{"formula": "CaMnF6", "sg": "Fm-3m", "xc": "DFT-PBEsol", "largest single-site spin moment (m_max) [μB]": 2.667}